According to r²SCAN+SOC, SrSiF6 (strontium hexafluorosilicate) (R-3) has a valence spin splitting of 0.00 meV, a valence spin splitting coefficient α of 0.00 eV Å, a conduction spin splitting of 0.00 meV and a conduction spin splitting coefficient α of 0.00 eV Å.